DFT results

Compound & Space group & System & Theory & Remark & Result \\
\hline
intermetallic V$_{3}$In$_{2}$Sn$_{5}$ & Amm2 & NM calculation & r²SCAN & - & mass per unit volume 6.59 g/cm^3; cohesive energy (E$_{coh}$) 3.52 eV atom⁻¹; DOS at E$_{F}$ 0.457 per eV per atom \\
SiB$_{10}$P$_{10}$ & I4$_{1}$md & - & GGA-PBEsol & - & shear modulus of elasticity 154 GPa; Young modulus 352 GPa \\
Cr$_{2}$InBS$_{6}$ & P2$_{1}$/m & - & r2SCAN+rVV10 & - & atomic volume 18.9 Å³ per atom \\
zirconium niobium tungsten nitride ZrNbWN$_{5}$ & P2$_{1}$ & - & r²SCAN & - & mass per unit volume 6.87 g/cm^3; cohesive energy (E$_{coh}$) 6.57 eV atom⁻¹ \\
manganese zinc germanide Mn$_{3}$Zn$_{2}$Ge$_{5}$ & P2$_{1}$2$_{1}$2$_{1}$ & - & r²SCAN & - & atomic volume 15.7 Å³ per atom \\
lanthanum molybdenum telluride La$_{2}$Mo$_{2}$Te$_{5}$ & C2/m & - & r2SCAN+rVV10 & - & atomic volume 29.9 Å³ per atom \\
sodium calcium ruthenium oxide NaCa$_{3}$RuO$_{6}$ & R$\bar{3}$c & - & HSE & - & calculated band gap 2.83 eV \\
yttrium silicide YSi$_{5}$ & Pm & - & r²SCAN & - & mass per unit volume 3.10 g/cm^3; signed distance to the hull of all other phases (positive above) 49 meV atom⁻¹; cohesive energy (E$_{coh}$) 4.85 eV atom⁻¹; DOS at E$_{F}$ 0.17 per eV per atom \\
AgGeSiTe$_{4}$ & P2/c & - & r2SCAN+rVV10 & - & mass per unit volume 5.51 g/cm^3; signed distance to the hull of all other phases (positive above) 52 meV atom⁻¹; cohesive energy (E$_{coh}$) 3.17 eV atom⁻¹ \\
Co$_{2}$SrGeO$_{6}$ & C2/c & - & r2SCAN+U & - & atomic volume 12.2 Å³ per atom \\
magnesium nickel phosphide Mg$_{2}$NiP$_{2}$ & Immm & - & r2SCAN+rVV10 & - & mass per unit volume 3.02 g/cm^3; signed distance to the hull of all other phases (positive above) 290 meV atom⁻¹; cohesive energy (E$_{coh}$) 3.55 eV atom⁻¹; DOS at E$_{F}$ 0.06 per eV per atom \\
CoHf2O5 & Cmc21 & - & r2SCAN+U & the magnetic order is undecided & net magnetization 0.07 μB/atom \\
tantalum molybdenum carbide Ta$_{3}$Mo$_{2}$C$_{4}$ & P$\bar{3}$m1 & - & r²SCAN & - & bulk modulus B$_{0}$ 308 GPa \\
Na15CaIn4O9F11 & R3m & - & r²SCAN & - & atomic volume 12.3 Å³ per atom \\
NaSbO3 & Cmcm & - & r²SCAN & - & ε$_{∞}$ (r2SCAN) 3.42 \\
Sn$_{2}$GeO$_{4}$ & P2$_{1}$/c & - & r2SCAN+rVV10 & - & calculated band gap 2.61 eV \\